{"compound": "ZnCdMgO₃", "space_group": "Cm", "system": "biaxially strained by +0.5% in the (001) plane", "method": "PBEsol", "effective mass of electrons [mₑ]": 0.17}
{"compound": "CaFCl", "space_group": "P6₃/mmc", "system": "biaxially strained by +2% in the (112̄0) plane", "method": "r²SCAN", "strain energy per atom [meV per atom]": 2.971, "half-trace of the in-plane stress tensor (compression negative) [GPa]": 1.272}
{"compound": "VTiO₄", "space_group": "Cmmm", "system": "[001] axis strained uniaxially by +1.5%", "method": "PBE", "cell length a [angstrom]": 6.484, "unit-cell parameter b [angstrom]": 6.545, "lattice parameter c [angstrom]": 2.949, "calculated density [g/cm³]": 4.320, "⟨dNN⟩ [angstrom]": 1.948, "shortest bond length from Ti to its first coordination sphere [angstrom]": 1.956}
{"compound": "TaNb₃As₂Bi₂", "space_group": "Pmm2", "system": "[001] axis strained uniaxially by +4.5%", "method": "LDA", "computed bandgap [eV]": 0.0}
{"compound": "Ni₃Co₄Fe", "space_group": "P3m1", "system": "applied [112̄0]–[11̄00] shear of +1.8%", "method": "PET-OMat-S (machine-learned potential)", "strain energy per atom [meV per atom]": 0.933, "σ_shear [GPa]": 1.540}
{"compound": "Ga3AlP4", "space_group": "Amm2", "system": "-0.75% biaxial strain in the (001) plane", "method": "PET-OMat-S (machine-learned potential)", "volume [Å³/atom]": 21}
{"compound": "LuSi₂TaO₈", "space_group": "I4̄m2", "system": "keeping the LaSi₂TaO₈ lattice", "method": "PBE0@PBE", "computed direct band gap [eV]": 6.090}
{"compound": "SnTiCd₂O₆", "space_group": "R3", "system": "biaxially strained by +2% in the (0001) plane", "method": "r²SCAN", "half-trace of the in-plane stress tensor (compression negative) [GPa]": 6.397}
{"compound": "SnVAs₂Cl₂", "space_group": "P2/m", "system": "pressurized to 1 GPa", "method": "rVV10", "average DOS within approximately ±0.2 eV of the Fermi level [states/eV per atom]": 0.550, "spin polarization near the Fermi level [%]": 40.16, "max. atomic spin moment ms [μ_B]": 0.789}
{"compound": "InSc₂YN₄", "space_group": "I4̄m2", "method": "PBEsol", "directionally averaged hole effective mass (harmonic mean) [mₑ]": 0.399, "GH [GPa]": 125.8, "VRH Young's modulus [GPa]": 308.6, "elastic tensor component C11 [GPa]": 337.7, "elastic tensor component C12 [GPa]": 109.8}
{"compound": "SrHfTe6", "system": "sheet, +2% biaxial strain in its plane", "method": "r²SCAN", "average DOS within approximately ±0.2 eV of the Fermi level [states/eV per atom]": 0.391}
{"compound": "Na5Cl4Br", "space_group": "I4/mmm", "method": "PBE+D3(BJ)", "effective mass of electrons [mₑ]": 0.38}
{"compound": "FeMn₂Te₃", "space_group": "R32", "method": "PET-OMat-S (machine-learned potential)", "volume [Å³/atom]": 22}
{"compound": "Nb2CN", "space_group": "P4/nmm", "system": "+4.5% uniaxial strain along [001]", "method": "PBE", "volume [Å³/atom]": 11}
{"compound": "SbTaO₄", "space_group": "Cmmm", "lab value": "SbTaO4 (stibiotantalite, Pna21): density = 7.53 g/cm³ (calculated from X-ray cell)", "method": "PBEsol", "cell length a [angstrom]": 7.058, "unit-cell parameter b [angstrom]": 7.200, "lattice parameter c [angstrom]": 3.176, "calculated density [g/cm³]": 7.547, "⟨dNN⟩ [angstrom]": 2.028}
{"compound": "Ti₁₁MgSi₈", "space_group": "P4/m", "system": "biaxially strained by +1.6% in the (001) plane", "method": "PET-MAD-S 1.6 (machine-learned potential)", "volume [Å³/atom]": 16}